Computed values

MACE-MPA-0 (machine-learned potential) run on hcp Rb (space group P63/mmc), neutral Rb vacancy, 36-atom cell, from the pure elements finished: ΔE_f = 0.2 eV; vs experiment: Rb (Im-3m): vacancy formation energy = 0.27 eV
PBEsol run on Sn2Cu (space group Pnma, orthorhombic), (001) facet, 5.9 Å film finished: surface energy σ = 0.5 J/m^2
HSE06 run on Al2LaSi2 (space group P-3m1, trigonal), neutral V_La, 45-atom cell finished: average DOS within approximately ±0.4 eV of the Fermi level = 0.251 states/eV per atom
r2SCAN run on Ga2Co5Mn (space group I4/mmm, tetragonal), (100) facet, 10.0 Å film finished: average DOS within approximately ±0.2 eV of the Fermi level = 0.620 states/eV per atom, spin polarization P close to the Fermi level = -31.09 %, largest local magnetic moment (spin contribution) = 3.764 Bohr magnetons